Calculated properties

Within LAK, the scandium tin oxide Sc6Sn2O in Fm-3m, #225 is found to have a density of states within about 0.2 eV of the Fermi level of 1.279 states/eV per atom.
Ga3AlN3P in P3m1, #156 was studied in SG4, where its density of states within about 0.2 eV of the Fermi level equals 0.063 states/eV per atom.
Within r2SCAN+SOC, Ta2WAl3 in R-3m is found to have a density of states within about 0.2 eV of the Fermi level of 0.522 states/eV per atom.
Within DFT (r2SCAN), ZrGe in Cmcm is found to have a density of states within about 0.2 eV of the Fermi level of 0.335 states/eV per atom and a mean Fermi velocity of 4.307 10⁵ m/s.
Sc2Co2MnFeGe4 in C222, #21 was studied in DFT (PBEsol) (remark: not the ground state), where its density of states within about 0.2 eV of the Fermi level equals 0.680 states/eV per atom, its spin polarisation near the Fermi level equals -16.85 % and its largest spin moment on one atom equals 2.215 μB.
Within AM05, MgZr3Ir2NiAl2 in Amm2, #38 is found to have a density of states within about 0.2 eV of the Fermi level of 0.624 states/eV per atom.
Within DFT (PBEsol), CoPd2Si6 in P-3m1 (on the lattice of CoNi2Si6) is found to have a density of states within about 0.2 eV of the Fermi level of 0.144 states/eV per atom.
PtAu3 intermetallic in P4/mmm, #123 was studied in HSE12s, where its density of states within about 0.2 eV of the Fermi level equals 0.284 states/eV per atom and its mean Fermi velocity equals 11.76 10⁵ m/s.